{"compound": "trigonal NiAuSn2Bi4", "space_group": "P3m1, No. 156", "method": "r2SCAN+rVV10", "formation energy from the elements [eV atom⁻¹]": -0.06}
{"compound": "monoclinic PbAu2O4", "space_group": "P21/m, No. 11", "system": "spin-unpolarized", "method": "r2SCAN+rVV10", "formation energy from the elements [eV atom⁻¹]": -0.49}
{"compound": "orthorhombic Cu3PSe2S2", "space_group": "Pmn21, No. 31", "method": "DFT (r2SCAN)", "formation energy from the elements [eV atom⁻¹]": -0.27}
{"compound": "Sm3S4", "space_group": "I-43d", "method": "DFT (r2SCAN)", "formation energy from the elements [eV atom⁻¹]": -2.33}